When Ba incorporated on the K sublattice (site 2 of 3) in K3WO3F3 in R3, #146 (sublattice concentration 1/12) is calculated with r2SCAN+D3(BJ)-ATM, the total magnetic moment per cell is 1 μ_B and the maximum local spin moment is 0.139 μ_B.
When S substituting for Cl (site 2 of 2) in Ag4Cl3Br in I-42m (1 in 12) is calculated with GGA-PBEsol (remark: doubtful), the total magnetic moment per cell is 0.331 μ_B and the maximum local spin moment is 0.081 μ_B.
When Ag4Cu in P4/mmm is calculated with EAM (force field), the volume is 16.0 Å³/atom.
When Ag incorporated on the Sn sublattice in L12 Ni3Sn (sublattice concentration 1/8) is calculated with GGA-PBEsol, the substitution energy E_sub is 2.18 eV.
We ran SCAN+rVV10 on Zn substituting for Cu in MgPdCuO4 in Imma (1 in 4) (remark: doubtful: it includes the strain energy of another functional's geometry) and found that its substitution energy E_sub is -1.54 eV.
When neutral W on the Ta site in tantalum tungsten oxide (TaWO4) in Cm, #8 (36-atom supercell, referenced to the pure elements) is calculated with r2SCAN meta-GGA (remark: doubtful: it includes the strain energy of another functional's geometry), the E_form is 1.03 eV.
When B incorporated on the C sublattice in cesium gold carbide (CsAuC2) in P4/mmm, #123 (sublattice concentration 1/32) is calculated with r2SCAN meta-GGA, the a-axis length is 4.790 Å, the lattice parameter c is 5.204 Å, the average distance from the impurity site to its closest neighbour is 1.386 Å and the volume change per atom is 0.408 %.
When the (100) face of BaRhIrSn2 intermetallic in P4/nmm, #129 (film thickness 4.6 Å) is calculated with vdW-DF-cx, the electronic density of states near the Fermi level (within about 0.2 eV) is 0.579 states/eV per atom.